Compound	Symmetry	System	Functional	Surface energy [J/m2]
ScGa3N4	Cm	(11-1) surface	r2SCAN	1.61